First-principles data

[PBEsol] Ta-Rh compound TaRh (P21/m, No. 11): computed Eg = 0.00 eV; vs experiment: TaRh (phase not stated): band gap 0 eV (a metal, no gap)
[PET-MAD-S 1.6+D3(BJ) (machine-learned potential)] ordered Ge1.5Si1.5N4 (C2, No. 5): G_VRH = 133.1 GPa, modulus of elasticity (Hill average) = 338.3 GPa, νH = 0.271, HV (empirical estimate) = 20.10 GPa, polycrystalline P-wave velocity = 9.405 km s⁻¹, isotropic aggregate VS = 5.273 km s⁻¹
[PET-OMat-S (machine-learned potential)] Zr-Au-Ga compound Zr2AuGa3 (R-3m, No. 166): atomic volume = 17.8 Å³/atom
[PBEsol] Ni-Ag-Cu-Ir compound NiAg2Cu2Ir2 (P1, No. 1), ordering with P1 symmetry, 68% of pairs unlike: atomic volume = 13.6 Å³/atom